Simulation summary

## INTh (P4/nmm, tetragonal)
DD-r2SCANH with spin-orbit coupling results
calculated band gap: 3.98 eV

## Al2Ba2O7Pb2 (P-3m1, trigonal)
HSE results
calculated band gap: 3.93 eV

## GaLiSiTe4 (I-4, tetragonal)
r²SCAN results
calculated band gap: 1.69 eV

## Al2GaRu2 (I4mm, tetragonal)
r²SCAN results
calculated band gap: 0.00 eV

## tetragonal BaO2 (I4/mmm)
DD-r2SCANH with spin-orbit coupling results
calculated band gap: 5.25 eV

## LaRu2GaGe (I4mm)
GGA-PBEsol results
calculated band gap: 0.00 eV

## TaSeS (P3m1)
r2SCAN+D4 results
calculated band gap: 0.00 eV
lab value: TaSeS (phase not stated): band gap = 0 eV (a metal, no gap)

## CsSe3YZn (Cmcm, orthorhombic)
r2SCAN+rVV10 results
calculated band gap: 2.57 eV
lab value: optical gap = 2.29 eV (orthorhombic, (001) face)

## O2SrTl2 (P-3m1, trigonal)
HSE results
calculated band gap: 2.48 eV

## AlF4Hg (P-1, triclinic)
HSE results
calculated band gap: 4.36 eV

## O11SrTa4 (P6_322, hexagonal)
HSE results
calculated band gap: 5.13 eV

## AgCsO (Cmcm, orthorhombic)
DD-r2SCANH with spin-orbit coupling results
calculated band gap: 3.42 eV

## XeCl2 (I4/mmm)
r2SCAN+D3 results
calculated band gap: 3.10 eV

## Hf2N4ScZr (P4/mmm, tetragonal)
r²SCAN results
calculated band gap: 0.00 eV

## ordered Na0.5Li0.5S (P6_3/mmc, hexagonal)
HSE results
calculated band gap: 1.99 eV

## K2O2 (P6_3/mmc, hexagonal)
HSE results
calculated band gap: 4.40 eV